Hg2Mg5S7 (space group I-4m2, tetragonal) by HSE06 => conduction-band effective mass 0.31 m0
ordered Pt2Ge0.5Si0.5 (space group P4/mmm, tetragonal) by GGA-PBEsol => DOS within ~0.2 eV of E_F 0.261 states/eV per atom
Mg3ZnSTe3 (space group R3m) by HSE06 (remark: without LO-TO splitting) => maximum zone-center phonon frequency (no LO-TO splitting) 297 cm^-1
Zr5Cu2Al (space group I4/mmm, tetragonal) by PET-OMat-S (machine-learned potential) => lowest zone-centre optic mode frequency (negative when imaginary) 80.55 cm^-1
Ru3CoAl4 (space group I4/mmm, tetragonal), +1.5% biaxial strain in the (110) plane by revTPSS => DOS within ~0.2 eV of E_F 0.662 states/eV per atom
Co7Rh (space group I4/mmm, tetragonal) by GGA-PBEsol (remark: doubtful: it relaxed to a cell whose proportions differ from the given one's by over 8%) => magnetization M 1.63 μB per atom
CdPb2ZnO4 (space group Imm2, orthorhombic), at 2.5 GPa by r²SCAN => lattice parameter a 5.717 Å, lattice constant b 5.784 Å, c 8.218 Å, ρ_calc 8.019 g cm⁻³, mean distance to the closest neighbouring atom 2.118 Å, distance from lead to the closest atom in its first coordination shell 2.313 Å
Ta7Mo (space group R-3m, rhombohedral), +2.4% uniaxial strain along [1-100] by LDA => DOS within ~0.2 eV of E_F 1.181 states/eV per atom
ordered Zr0.5Ti2.5S4 (space group Cmmm, orthorhombic), +1.5% uniaxial strain along [001] by GGA-PBEsol => cell volume per atom 16.6 Å3/atom
Co4IrPtNi2Al8 (space group Fmm2, orthorhombic), on the lattice of Ru4IrPtNi2Al8 by GGA-PBEsol => DOS within ~0.4 eV of E_F 0.524 states/eV per atom, spin polarization near E_F 3.27 %, largest local magnetic moment (spin contribution) 0.592 Bohr magnetons
TiNbF6 (space group Fm-3m, cubic) by r²SCAN (remark: doubtful: a missing or small moment may come from starting with too little spin, or none) => ΔH_f -3.23 eV/atom
Ba2CuAgSb2 (space group P-6m2, hexagonal) by r²SCAN => lattice parameter a 4.745 Å, c 9.433 Å, ρ_calc 6.226 g cm⁻³, mean distance to the closest neighbouring atom 3.027 Å, distance from silver to the closest atom in its first coordination shell 2.740 Å, maximum distance from Ag to its first-shell neighbors 2.740 Å
In3GaP2Sb2 (space group Pm, monoclinic) by r²SCAN => lattice parameter a 7.489 Å, lattice constant b 4.321 Å, c 7.564 Å, ρ_calc 5.175 g cm⁻³, mean distance to the closest neighbouring atom 2.587 Å, angle β between the conventional lattice vectors a and c 109.4 °
B5PBi2Sb2 (space group I-4m2, tetragonal) by r²SCAN => lattice parameter a 3.671 Å, c 26.18 Å, ρ_calc 7.025 g cm⁻³, mean distance to the closest neighbouring atom 2.230 Å
CS2 (space group P4_2/mnm, tetragonal), at 0.5 GPa by HSE06 => theoretical bandgap 3.53 eV
Al2Se3 (space group Pna2_1, orthorhombic), -0.8% uniaxial strain along [100] by GGA-PBEsol (remark: doubtful) => conduction-band effective mass 0.14 m0
HfIrIn5 (space group P4/mmm) by HSE06 => DOS within ~0.2 eV of E_F 0.362 states/eV per atom
FeRh2In (space group P4/mmm, tetragonal) by WC => orbital moment m_orb of the most strongly magnetic element 0.063 Bohr magnetons
ZnAl2GeO6 (space group P-6m2, hexagonal) by LDA => ΔH_f -2.26 eV/atom
BeHgSi2As4 (space group I-4, tetragonal) by MACE-MPA-0 (machine-learned potential) => ΔH_f -0.06 eV/atom
Sc6AsS4 (space group Cmcm, orthorhombic) by GGA-PBEsol => lattice parameter a 3.646 Å, lattice constant b 11.88 Å, c 18.23 Å, ρ_calc 3.977 g cm⁻³, mean distance to the closest neighbouring atom 2.511 Å
Gd3AlO (space group P-4m2, tetragonal), at 3 GPa by HSE06 => theoretical bandgap 0.00 eV
RbIBr (space group Cm) by r²SCAN => cell volume per atom 46.9 Å3/atom
Ir3Au2 (space group R-3m, rhombohedral) by GGA-PBEsol => ΔH_f 0.27 eV/atom
NiGaGe2O6 (space group R3) by r²SCAN => ΔH_f -1.56 eV/atom
AuAlSiSe4 (space group I-4, tetragonal) by GGA-PBEsol => conduction-band effective mass 0.16 m0
Ta2MoSi2 (space group P4/mbm, tetragonal) by HSE06 => bulk modulus K 236 GPa
C18H12N4 (space group P-1, triclinic), at 2 GPa by DD-r2SCANH => theoretical E_g^dir 2.616 eV
CsB3S5 (space group P1, triclinic) by PET-OMat-S (machine-learned potential) => bulk modulus K 19 GPa
Co2CuAl3 (space group P4/mmm), +0.75% biaxial strain in the (100) plane by PET-OMat-S (machine-learned potential) => strain energy E_s 0.924 meV atom⁻¹, direction-averaged in-plane stress σ_ip (positive for tension) 1.637 GPa
SrLa2SnO6 (space group R3, rhombohedral), +1% biaxial strain in the (0001) plane by GGA-PBEsol => cell volume per atom 15.7 Å3/atom
HfBr2I2 (space group Cmmm, orthorhombic), on the lattice of PtBr2I2 by r2SCAN+D3(BJ) => mean distance to the closest neighbouring atom 2.631 Å, average distance from the Hf site to its 6 nearest neighbors 2.725 Å